1. hydroxylated monoclinic HfO2(-111), with 2.3 terminal OH and 2.3 bridging OH per nm², band of the skeletal bend at Mo bonded to five C and O (mixed with the skeletal bend at C bonded to Mo and O; skeletal bend at O bonded to C and Hf; the 2nd highest in wavenumber of 3 such; 2 modes per cell) at the reacting site after the step Mo(CO)6 → Mo(CO)5* + CO, 1.3 nm² cell: r2SCAN+rVV10 (remark: such values missed their lab check in r2SCAN+rVV10; the product may have lower forms) ν̃_harm of the band's lowest-wavenumber component 609 cm^-1, highest harmonic frequency in the band 617 cm^-1
2. amorphous Al2O3 with 7.2 OH per nm², (diethylamino)trimethylsilane adsorbed, 1.11 nm² cell: r2SCAN+rVV10 (remark: one patch of a glass that a learned potential made; the slab has a lower form) difference in cell dipole moment, after minus before adsorption (positive if its positive end points outward) 0.27 e Å, zero-point energy correction to the adsorption energy 0.05 eV, harmonic-limit adsorption entropy at 250 °C, 1 bar -208 J/(mol K)
3. In-Ga-Zn oxide (amorphous, 4:1:1 metal atomic ratio), O atom (bonded to 1 In and 2 Ga at 1.81 to 2.35 Å), defect-free, quenched sample 2: HSE06 on r2SCAN geometries (remark: such values missed their lab check; a learned potential made the glass) C_Q(¹⁷O) 4.98 MHz
4. rutile TiO2 with 2 Al for Ti and 1 O vacancy in 8 formula units, lowest arrangement found, (110) film strained 50% of the way to the lattice of IrO2, space group Cm, the ideal rutile cell's axes a ≤ b: DFT (LDA) (remark: not checked against measurements; undoped rutile TiO2 comes out much too soft; includes local shifts around the defects) mean polar off-centring of titanium along the a axis 0.032 Å, site-averaged Ti polar displacement δ_b 0.032 Å, average polar displacement of Ti along c 0.078 Å, P_ionic from formal oxidation states 14.3 μC/cm²
5. amorphous In-Ga-O with In:Ga = 2:1, In atom (bonded to 5 O; to 6 O without the defect; 2.63 Å from the defect) at an O vacancy (charge +2; the missing O was bonded to 2 In and 2 Ga; nearest metals Ga at 2.2 Å, In at 2.6 Å, In at 2.7 Å, Ga at 2.7 Å and Ga at 3.4 Å): DFT-r2SCAN (remark: not checked against measurements; a learned potential made the glass; without the cell's charged background, about 0.2 eV higher per unit of positive charge; with the core hole its sign may differ) ΔE_B(In 1s, initial state) with respect to the pristine-film In average 0.23 eV, In 1s BE shift (initial state only, same atom, defective minus pristine) 0.20 eV
6. Al atom inserted into amorphous Si₂N₂O, charge 0, mean over cells: DD-PBE0 on r2SCAN geometries (remark: not checked against measurements; a learned potential made the glass; a saddle is unconfirmed; a lower path may be missing; charge or spin leaves the guest in some cells; the guest binds to a flaw of the glass in some cells) migration energy barrier to a distance of 10 Å, referenced to the lowest site 4.48 eV
7. reaction Ti(CH3CH(CH2)CH3)(N(CH3)2)2Cl* → Ti(CH3C(CH2)CH3)(N(CH3)2)2Cl* + H* on Al-terminated Al3Ti(110): r2SCAN+rVV10//rev-vdW-DF2 (remark: the same calculation in rev-vdW-DF2 missed its lab check; may include the slab's own magnetism; further bonds break past the saddle) E_TS − E_IS, with the adsorbed reactant as initial state 1.16 eV
8. first transition state in the aqueous cleavage of the In-O bond of In(OH)2(H2O)-OZn(OH)(H2O)2 (a cluster model of an oxide of In, Ga, Zn or Sn, such as IGZO or ITO) by F⁻, 3 further explicit waters, etchant at 1 mol/L, a path on which the metal first binds the new group; at this point: In-F forms: B3LYP-D4/C-PCM In–O distance to the leaving group 2.125 Å, imaginary frequency magnitude 68 cm^-1, length of the forming In–F bond 3.033 Å, forming bond–leaving group bond angle 76 deg
9. the gas-phase reaction GeF4 + H2S → GeF3(SH) + HF: transition-state theory on CCSD(T)//PBE0-D3(BJ) (remark: not checked against measurements; the barrier from the reactants' complex may be much higher) log10 of the pseudo-first-order rate constant in s⁻¹ at 100 Pa of co-reactant and 200 °C -7.9, log10 of the pseudo-first-order rate constant in s⁻¹ at 100 Pa of co-reactant and 300 °C -5.9, log10 of the pseudo-first-order rate constant in s⁻¹ at 100 Pa of co-reactant and 400 °C -4.6
10. Al-doped monoclinic Hf₀.₅Zr₀.₅O₂ (P21/c) with Al on 6.25% of cation sites and charge-compensating vacancies on 1.56% of O sites, clamped to the polar phase's (111) plane at +3% biaxial strain, in its own lowest orientation, one quasi-random Hf15Zr15Al2O63 cell: DFT (LDA) (remark: not checked against measurements) direction-averaged clamped-strain static permittivity 20.7, static ε^S_33 in the film frame, long axis at ~55° and twofold axis at ~55° to the film normal, normal within the obtuse monoclinic angle 19.0, mean electronic dielectric constant 5.16, minimum principal value of the static relative permittivity tensor at fixed strain 16.8, intermediate principal static dielectric constant at constant strain 20.5, largest principal static relative permittivity ε^S 24.7
11. Mo(110), with half a layer of O in threefold hollows (2×1), O atom (bonded to H and C; donating an H bond to O) of intact adsorbed acetic acid, coverage 0.89 per nm²: RPBE ΔSCF on r2SCAN+rVV10 geometries (remark: not checked against measurements) oxygen 1s binding energy plus the work function of the adsorbate-free surface, relative to the 1s binding energy of oxygen bonded to hydrogen and carbon in AcOH vapor -1.75 eV
12. free-standing Hf₀.₅Zr₀.₅O₂ slab (parent phase: non-polar orthorhombic Pbcn, orientation: (111), cation layers: 2), indexed on a 4.9 × 5.7 × 5.2 Å cell, Hf and Zr in alternate planes, bare: r2SCAN on r2SCAN+rVV10 geometries (remark: not checked against measurements) parent bulk phase energy with the monoclinic (P21/c) bulk set to zero 107.4 meV per cation
13. Si-site vacancy near SiO₂ on Si(001), model #3, 4.8 Å into the Si from interface 2, at a site bonded to 4 Si, Fermi level at the VBM of Si, against Si: DFT-HSE06 (remark: one site in one model; a nearby site is lower; a lower state of another sort isn't counted; not converged with the cell's size; not checked against measurements) formation energy, charge state +1 3.36 eV
14. Nb [Im-3m, no. 229], diffusion of interstitial N: RPBE on rescaled r2SCAN geometries (remark: the same calculation in r2SCAN missed its lab check on diffusivities) classical energy barrier to three-dimensional migration (no ZPE) 1.33 eV, E_m for 3D diffusion (incl. r2SCAN ZPE) 1.30 eV
15. low-density a-InGaZnO₄ (ρ = 4.75 g/cm³), In atom (neighbours O at 2.09, 2.10, 2.11, 2.12 and 2.15 Å; nearest metal Zn at 2.97 Å; 4.78 Å from the defect) at an O vacancy (charge +1; the missing O was bonded to 1 In and 2 Zn; nearest metals In at 1.9 Å, Zn at 2.4 Å, Zn at 2.7 Å, Ga at 3.2 Å and Ga at 3.4 Å): HSE06 on r2SCAN geometries (remark: a learned potential made the glass; this form is never the stable one in HSE06) s contribution to the local spin moment in the PAW sphere 0.005 electrons, atomic p spin population (PAW sphere) 0.000 electrons, d spin density integrated over the atom's PAW sphere 0.000 electrons
16. am-Ga₂O₃, O atom (bonded to 4 Ga; to 3 Ga without the defect; 3.40 Å from the defect) at an O vacancy (charge +2; the missing O was bonded to 3 Ga; nearest metals Ga at 2.1 Å, Ga at 2.4 Å, Ga at 3.0 Å, Ga at 3.2 Å and Ga at 3.5 Å): DFT-r2SCAN (remark: such values missed their lab check; a learned potential made the glass; the structure isn't a minimum in HSE06; includes a lasting rearrangement of the glass) C_Q(¹⁷O) 3.75 MHz, quadrupolar asymmetry parameter η_Q 0.71